Calculated properties

WMoTe4, sheet by DFT-PBE -> density of states within about 0.2 eV of the Fermi energy 0.171 states/eV per atom
Sr₂RuTiO₆ (P4/mmm, No. 123), 8 GPa by LAK (remark: doubtful) -> density of states within about 0.2 eV of the Fermi energy 0.128 states/eV per atom, spin polarization near the Fermi level -92.48 %, highest spin magnetic moment among all atomic sites 1.456 μB
C54 TiSi2 (Fddd), -3% biaxial strain in the (010) plane by optB86b-vdW -> density of states within about 0.2 eV of the Fermi energy 0.356 states/eV per atom
CuO (P4/nmm) by DFT-r2SCAN -> density of states within about 0.2 eV of the Fermi energy 0.467 states/eV per atom, average vF 5.036 10⁵ m/s
LaZn₂AlAs (P4/nmm, No. 129), lattice parameters set to LaZn₂InAs values by WC -> density of states within about 0.2 eV of the Fermi energy 0.357 states/eV per atom
SrYIr₄C₄ (F222, No. 22), 2 GPa by DFT-PBEsol -> density of states within about 0.2 eV of the Fermi energy 0.427 states/eV per atom
La2Ni2I (P-6m2), -2.25% biaxial strain in the (11-20) plane, other dimensions held by PBEsol+SOC -> density of states within about 0.2 eV of the Fermi energy 0.906 states/eV per atom
fcc CrH₂ by DFT-r2SCAN (remark: not the ground state) -> density of states within about 0.2 eV of the Fermi energy 0.293 states/eV per atom, average vF 4.529 10⁵ m/s, spin polarization near the Fermi level 27.19 %
La₂Ni₂In (P4/mbm, No. 127), strained +3% in shear between [110] and [001] by DFT-PBEsol -> density of states within about 0.2 eV of the Fermi energy 0.662 states/eV per atom, ΔE vs. the undeformed cell 2.504 meV/atom, stress in shear 1.236 GPa
PtTe₂ (P-3m1, No. 164) by r2SCAN+rVV10 -> density of states within about 0.2 eV of the Fermi energy 0.392 states/eV per atom, average vF 5.586 10⁵ m/s, arithmetic mean of the Voigt and Reuss shear moduli 34.21 GPa, isotropic Young's modulus in the Voigt–Reuss–Hill (VRH) scheme 85.28 GPa, elastic stiffness constant C11 163.9 GPa, elastic stiffness constant C12 53.02 GPa
LaNdB₄C₄ (P4/m, No. 83) by DFT-PBEsol -> density of states within about 0.2 eV of the Fermi energy 0.696 states/eV per atom, spin polarization near the Fermi level 75.46 %, highest spin magnetic moment among all atomic sites 3.029 μB
W2AgNi (Pmmm) by DFT-PBE -> density of states within about 0.2 eV of the Fermi energy 1.054 states/eV per atom, average vF 3.641 10⁵ m/s
hexagonal YSi₂ by rSCAN -> density of states within about 0.2 eV of the Fermi energy 0.570 states/eV per atom, average vF 7.233 10⁵ m/s
Zr₃MoN₄ (P-6m2, No. 187) by DFT-PBE -> density of states within about 0.2 eV of the Fermi energy 0.580 states/eV per atom
SbBP₂ (P3m1, No. 156) by revPBE -> density of states within about 0.2 eV of the Fermi energy 0.207 states/eV per atom, average vF 2.924 10⁵ m/s
ZrNb₃C₄ (R-3m, No. 166), +2% isotropic strain within the (0001) plane by DFT-PBEsol -> density of states within about 0.2 eV of the Fermi energy 0.339 states/eV per atom, ΔE vs. the undeformed cell 15.36 meV/atom, half-trace of the in-plane stress tensor (compression negative) 10.82 GPa